r2SCAN+rVV10 with HSE06 band edges + a polaron self-interaction correction predicts that a substitutional Hf impurity at the Al site (Hf_Al) in AlSb (Δμ_Hf = 0 eV, Δμ_Al = 0 eV, relative to the elemental phases) (remark: not checked against measurements) has a formation energy with Fermi level at valence band top (charge 0) of 1.68 eV.
scalar-relativistic Hartree-Fock gives an isolated pair of neutral Se and La atoms (lowest electronic state found, classical scattering by the repulsive part of the potential, by centre-of-mass energy) (remark: not checked against measurements) a momentum-transfer cross section (at 100 eV) of 5.54 Å², a momentum-transfer cross section (at 300 eV) of 3.37 Å², a momentum-transfer cross section (at 1000 eV) of 1.81 Å² and a momentum-transfer cross section (at 3000 eV) of 0.947 Å².
DD-r2SCAN predicts that an oxygen divacancy (Va_O–Va_O) in HfZrO4 (space group Pc) (chemically ordered alloy, most stable configuration at every charge state) (remark: its two charges lie on unlike sites or axes; not checked against measurements) has a transition level above valence band (+1/0) of 4.34 eV, a pressure coefficient of the transition level's height above the valence band (+1/0) of -5 meV/GPa and a pressure coefficient of the transition level's depth below the conduction band (+1/0) of 18 meV/GPa.
TASK gives interstitial H near the interface of HfO2 on Si(001) (7.9 Å into the Si from interface 2, the lower (001) face of Si against HfO2, bonded to 2 Si at charge +1, bonded to 1 Si at charge -1) (remark: one site in one model; a metastable level in HSE06; the same calculation in HSE06 missed its lab check) a transition level above valence band of Si (0/-1) of 0.63 eV.
HSE06 predicts that wurtzite ZnO with Be on 16.7% of the cation sites (stress-free, one quasi-random Zn40Be8O48 cell) (remark: not checked against measurements) has a lattice constant a of 3.152 Å and a lattice constant c of 5.070 Å.
rev-vdW-DF2 predicts that SiH3F(ads) on the mixed Mo–Si termination of tetragonal MoSi2(110) (remark: this method missed its lab check) has an adsorption energy (negative if bound) of -1.35 eV and a formation energy (against HF(g), SiH4(g) and H2(g)) of -2.45 eV.
rev-vdW-DF2 gives tmm adsorbed on Ru(0001) precovered with 9.8 O per nm² (1.02 nm² cell, tmm: trimethylenemethane) a shortest bond from adsorbate C to surface Ru of 2.17 Å and a C-C bond length within the adsorbate of 1.45 Å.
rev-vdW-DF2 gives the reaction Ni(EtCp)2* → Ni(cyclo[C(CHCH3)CHCHCHCH])(EtCp)* + H* on Al/Ni-terminated NiAl(110) precovered with 12.2 Al per nm² (1.64 nm² cell) a C-H distance in the transition state (breaking bond) of 1.79 Å, a magnitude of the transition state's imaginary frequency (rigid slab) of 419 cm-1, a net Bader charge on the adsorbate in the transition state of -1.43 e and a zero-point correction to the forward barrier of -0.15 eV.
PBEsol predicts that the band of the scissor of GeH2 bonded to two Si (one mode per cell) at the reacting site before the step Cl* + H* → HCl(g) (with one atom from each of two neighbouring top atoms that aren't dimerised (GeH-Cl and GeH-H); each site atom also has an outer H) on otherwise H-covered Si(001)-2×1 (2.4 nm² cell) has a harmonic wavenumber of 794 cm-1.
RPBE-D3//r2SCAN+rVV10 predicts that 1-dimethylamino-2-methyl-2-propanol adsorbed on hydroxylated α-Al2O3(0001), with 15.3 bridging OH per nm² (coverage 0.73 per nm², intact) (remark: not checked against measurements) has an adsorption energy (negative if bound) of -1.08 eV.
harmonic transition-state theory on rev-vdW-DF2 gives the step in which adsorbed AlH(CH3)2 and adsorbed ScCl3 react to give adsorbed AlH(CH3)2Cl and adsorbed ScCl2 on Al/Sc-terminated Al3Sc(111) (remark: this method missed its lab check on barriers; the saddle has no imaginary mode on a rigid slab) a log10 of the forward rate constant in s⁻¹ (200 °C, per site at unit coverages) of 0.8, a log10 of the forward rate constant in s⁻¹ (300 °C, per site at unit coverages) of 3.0, a log10 of the forward rate constant in s⁻¹ (400 °C, per site at unit coverages) of 4.6 and a log10 of the backward rate constant in s⁻¹ (300 °C, per site at unit coverages) of 9.5.
r2SCAN gives barium-doped Hf0.5Zr0.5O2 in the polar Pca2_1 phase, Ba on 3.12% of cation sites with compensating V_O on 1.56% of O sites (fully relaxed (zero stress), one Zr16Hf15BaO63 SQS realization, single ferroelectric domain, Voigt axes 1 ∥ long lattice vector and 3 ∥ P counted from fluorite) (remark: not checked against measurements) an elastic constant C44 of 88 GPa, an elastic constant C55 of 81 GPa and an elastic constant C66 of 115 GPa.
r2SCAN gives an In atom (neighbours O at 2.07, 2.09, 2.17, 2.18 and 2.30 Å; nearest metal In at 3.14 Å; 5.12 Å from the defect) at an O vacancy holding one H (charge 0; as H on metal; the missing O was bonded to 3 In; nearest metals In at 1.6 Å, In at 2.1 Å, In at 2.4 Å, In at 3.1 Å and In at 3.8 Å) in glassy In2O3 (remark: not checked against measurements; a learned potential made the glass; this method's Ga and In couplings were 30 to 70% too small in two measured radicals; the isotropic part lacks core polarization; this form is never the stable one in HSE06) an isotropic ¹¹⁵In hyperfine coupling of 117 MHz, a principal ¹¹⁵In hyperfine value (smallest in size) of 114 MHz, a principal ¹¹⁵In hyperfine value (middle in size) of 115 MHz and a principal ¹¹⁵In hyperfine value (largest in size) of 123 MHz.
r2SCAN+rVV10 predicts that a rearranged form of fluorinated rutile TiO2(110), with terminal F and bridging F, after replacing 3.5 O per nm² by 2 F each (A = 1.15 nm² per surface cell) (remark: a rebuilt layer, which a real surface needn't reach; sensitive to the slab's thickness) has a mean Bader charge before the modification (surface Ti bonded to 1 F of the added atoms) of 2.37 e, a mean Bader charge after the modification (surface Ti bonded to 1 F of the added atoms) of 2.39 e, a mean length of the intact back bonds to F, O before the modification (surface Ti bonded to 1 F of the added atoms) of 1.978 Å and a mean length of the intact back bonds to F, O after the modification (surface Ti bonded to 1 F of the added atoms) of 1.933 Å.
PBEsol on rescaled r2SCAN geometries predicts that a freestanding 0.9-nm-thick (010)-oriented thin film of TiSi2 (space group Cmcm) (6 atomic layers thick, terminated on each side by Si 1.99 Å above the next Ti plane before relaxation, current in the [100] direction at 300 K) (remark: not checked against measurements) has a ballistic conductance per width (Fermi level shifted by -0.2 eV) of 10.8 G₀/nm, a ballistic conductance per width (Fermi level shifted by -0.1 eV) of 11.3 G₀/nm, a ballistic conductance per width (Fermi level shifted by +0.1 eV) of 8.64 G₀/nm and a ballistic conductance per width (Fermi level shifted by +0.2 eV) of 7.76 G₀/nm.
r2SCAN+rVV10//rev-vdW-DF2 gives the reaction AlH(CH3)2Cl* + RhCl2* → AlH(CH3)Cl* + Rh(CH3)Cl2* on Al/Rh-terminated RhAl(110) (remark: this method puts whole depositions too far uphill; a bond is so stretched that an adsorbate may be little more than its pieces) a reaction energy (each species adsorbed separately) of 0.19 eV.
ωB97M-V//ωB97X-D3(BJ) gives gaseous Pd(acac) (name: (acetylacetonato)palladium) (remark: spin-contaminated) a Pd 4d share of the orbital emptied by vertical ionization of 56 %, a O 2p share of the orbital emptied by vertical ionization of 34 %, a C 2p share of the orbital emptied by vertical ionization of 5 % and a root-mean-square radius of the orbital emptied by vertical ionization of 1.7 Å.
a collision-limit estimate on CCSD(T)//PBE0-D3(BJ) gives the gas-phase reaction Zr(OMe)3(OSiMe3) → Zr(OMe)3 + OSiMe3 (remark: not checked against measurements) a log10 of an upper bound on the high-pressure rate constant in s⁻¹ (200 °C) of -41.1, a log10 of an upper bound on the high-pressure rate constant in s⁻¹ (300 °C) of -30.3 and a log10 of an upper bound on the high-pressure rate constant in s⁻¹ (400 °C) of -22.7.
r2SCAN+rVV10 gives a surface Ru atom (bonded to 6 Al and 4 Ru, and to C of the adsorbate; 0.1 Å above the adsorbate-free surface's top heavy atom; one of 2 alike) beside reacted tricarbonyl(2,3-dimethylbutadiene)ruthenium (split into C8H10O2Ru (on Al and Ru) and CO (on Ru)) on bare RuAl (110) substrate (coverage = 1.00/nm2) (remark: other products may be lower) a shortest bond length Ru-Al of 2.55 Å, a longest bond length Ru-Al of 2.65 Å, a shortest bond length Ru-Ru of 2.93 Å, a longest bond length Ru-Ru of 3.02 Å and a bond length Ru-C (to the adsorbate) of 2.06 Å.
rev-vdW-DF2 predicts that solid C2H8Br2Si2 (SMILES Br[SiH2]CC[SiH2]Br) (molecular crystal, space group Pbca, Z = 4) (remark: this method missed its lab check on differences between like compounds) has a change in zero-point energy on sublimation of -2.3 kJ/mol.
r2SCAN-D4/SMD//B3LYP-D4 gives the aqueous cleavage of the Si-O bond of Si(CH=CH2)(OH)2-OSiH3 (a cluster model of a low-k film or a silane's monolayer) by water (associative pathway in pure water, 3 extra explicit H2O) (remark: this method missed its lab check; in ωB97M-V/SMD it lies below a neighboring minimum, so is no barrier from that side) a Gibbs energy of the first transition state relative to the separated reactants (Si-O forms and 2 H transfers, 25 °C) of 78.7 kJ/mol and a Gibbs energy of the second transition state relative to the separated reactants (Si-O breaks and H transfer, 25 °C) of 80.0 kJ/mol.
harmonic transition-state theory on r2SCAN+rVV10//rev-vdW-DF2 predicts that the reaction Al(CH3)3* + RhF6* → Al(CH3)3F* + RhF5* on Rh(111) (remark: the same calculation in rev-vdW-DF2 missed its lab check on barriers; a bond is so stretched that an adsorbate may be little more than its pieces; a pose with a barely broken bond is lower; only an estimate, as no saddle converged; the slab's lower magnetic state isn't used; further bonds break past the saddle) has a log10 of the backward rate constant in s⁻¹ (300 °C, per site at unit coverages) of -1.0.
B2GP-PLYP-D3(BJ)//ωB97X-D3(BJ) predicts that gaseous c-C3H6 (name: cyclopropane) has a vertical ionization energy of 10.84 eV and an adiabatic ionization energy of 9.67 eV.
rev-vdW-DF2 predicts that the reaction Al(N(CH3)2)I2* → Al(N(CH3)2)I* + I* on Al-terminated θ-CuAl2(001) has a Al-I distance in the transition state (breaking bond) of 3.38 Å, a magnitude of the transition state's imaginary frequency (rigid slab) of 42 cm-1, a net Bader charge on the adsorbate in the transition state of -1.32 e and a zero-point correction to the forward barrier of -0.01 eV.